Computed values

Mg2NiN2 (C2/m) by r2SCAN → average distance from the Ni site to its 3 nearest neighbors 1.854 Å